Formula	Case	Theory	Remark	Result
amorphous SiO2 with 4.1×10¹⁴ OH/cm²	tetrakis(dimethylamido)zirconium adsorbed on a full inhibitor layer of (dimethylamino)trimethylsilane (bound by SiMe3(NMe2) + H* → SiC3H9* + C2H7N; 2.8 per nm²), less one molecule per cell,, surface cell area 1.45 nm²	r2SCAN+rVV10	one patch of a glass that a learned potential made; the slab has a lower form	minimum interatomic distance between H of the adsorbed molecule and Si of the substrate surface 2.93 angstrom; precursor Zr height above the top non-hydrogen atom of the undisturbed layer 1.9 angstrom; q_Bader of the adsorbed molecule 0.02 e
gas-phase complex formed between CH3C(O)OH and cyclic NHSiH2NHSiH2 before they react to yield CH3C(O)OSiH2NHSiH2NH2	singlet; second reactant: a molecular model of a silazane ring of two Si; surface modeled: silicon nitride	ωB97M-V//ωB97X-D3(BJ)	not checked against measurements; a structure keeps a stray imaginary mode	ΔH_298 with respect to the isolated reactants -34.2 kJ mol⁻¹